DFT results

hybrid DFT (HSE06) predicts that cubic BiHgBaCs [F4̄3m] has a conduction-band effective mass of 0.18 m_0.
DFT (PBEsol) predicts that monoclinic YLaRb₂O₄ [P2/m] (lattice fixed to that of K₂LaYO₄) has a conduction-band effective mass of 0.60 m_0.
DFT (PBEsol) predicts that tetragonal TcRb₂CsO₄ [I4̄] has a conduction-band effective mass of 1.42 m_0.
LAK predicts that orthorhombic GaScYN₃ [Imm2] (10 GPa) has a conduction-band effective mass of 0.40 m_0.
GLLB-SC predicts that tetragonal InK₂CsBr₄ [I4/mmm] (1 GPa) has a conduction-band effective mass of 0.54 m_0.
DFT (PBEsol) gives trigonal PbInScI₆ [P312] a conduction-band effective mass of 2.29 m_0.
DFT-LDA gives LiAg2Cl3 [Cmcm] a conduction-band effective mass of 0.32 m_0.
MVS gives Zn2SeS [P-4m2] a conduction-band effective mass of 0.19 m_0.
DFT (r2SCAN) predicts that orthorhombic AlGa₄B₃As₈ [Pmm2] has a conduction-band effective mass of 0.24 m_0.
TASK gives C8H8OS2 [P-1] (+1.5% biaxial strain in the (001) plane) a conduction-band effective mass of 5.83 m_0.
r²SCAN-L gives monoclinic LiH₃O₂ [C2/m] ((001) plane strained biaxially by -1.5%) a conduction-band effective mass of 0.57 m_0.
HSEsol predicts that monoclinic caesium bismuth telluride [C2/m] ((100) plane strained biaxially by +1%) has a conduction-band effective mass of 0.26 m_0.
HSE06+D3 gives triclinic C₁₈H₄F₄N₄S₄ [P1̄] (3 GPa) a conduction-band effective mass of 1.57 m_0.
TM gives SrMnSeO6 [P312] a conduction-band effective mass of 0.82 m_0.
rev-vdW-DF2 predicts that monoclinic Se₃Te₂ [Cc] (biaxially strained by +3.6% in the (001) plane, cell otherwise fixed) has a conduction-band effective mass of 0.44 m_0.
DFT (PBEsol) gives monoclinic Cs₂SiS₃ [C2/m] (ε_[100] = +2%, uniaxial) a conduction-band effective mass of 1.38 m_0.
DFT (r2SCAN) predicts that Nb2MoO8 [Cmm2] (at 5 GPa) has a conduction-band effective mass of 1.46 m_0.
DFT (r2SCAN) gives monoclinic ordered Ca₀.₂Sr₀.₈O [C2/m] (remark: doubtful) a conduction-band effective mass of 0.52 m_0.
mTASK predicts that C6H4S4 [P21/c] (at 1.5 GPa) has a conduction-band effective mass of 1.05 m_0.
DFT (r2SCAN) predicts that Mg2MoO5 [Cmcm] has a conduction-band effective mass of 1.39 m_0.
SCAN predicts that an isolated sheet of Ga₂InTeSe₂ has a conduction-band effective mass of 0.17 m_0.
PBEsol+D3(BJ) predicts that monoclinic InAlHgS₂Te₂ [C2] (remark: doubtful) has a conduction-band effective mass of 0.20 m_0.
DFT-LDA predicts that triclinic C₁₀H₆Se₂ [P1̄] has a conduction-band effective mass of 1.53 m_0.
mBEEF predicts that Sr2HfS4 [Pbam] has a conduction-band effective mass of 0.66 m_0.